| Formula | Space group | Functional | Density of states within about 0.2 eV of the Fermi level [states/eV per atom] | Mean Fermi velocity [10⁵ m/s] | Energy relative to the wurtzite structure [meV/atom] |
|---|---|---|---|---|---|
| cubic niobium nitride | Fm3̄m | DFT-PBE | 0.497 | 8.185 | -212.2 |